Computed values

r²SCAN predicts that AgBi(SO₄)₂ in R3̄ has a modulus of rigidity of 17.5 GPa, an elastic modulus of 46.5 GPa, a transverse contraction ratio of 0.33, a ρ of 5.42 g cm⁻³, a bulk modulus under hydrostatic loading of 42.9 GPa and a universal elastic anisotropy index of 1.3.

r²SCAN gives KSb(PO₄)₂ in R3̄ a modulus of rigidity of 29.3 GPa, an elastic modulus of 65.8 GPa, a transverse contraction ratio of 0.12, a ρ of 3.47 g cm⁻³, a bulk modulus under hydrostatic loading of 22.6 GPa and a universal elastic anisotropy index of 2.8.

r²SCAN gives Pt₄B₃ in C2/c a modulus of rigidity of 32.7 GPa, an elastic modulus of 93.7 GPa, a transverse contraction ratio of 0.43, a ρ of 15.3 g cm⁻³, a bulk modulus under hydrostatic loading of 231 GPa and a universal elastic anisotropy index of 8.8.

r2SCAN+rVV10 predicts that K₂CuCl₃ (potassium trichlorocuprate(I)) in Pnma has a modulus of rigidity of 13.1 GPa, an elastic modulus of 33.5 GPa, a transverse contraction ratio of 0.28, a ρ of 2.75 g cm⁻³, a bulk modulus under hydrostatic loading of 25.3 GPa and a universal elastic anisotropy index of 0.18.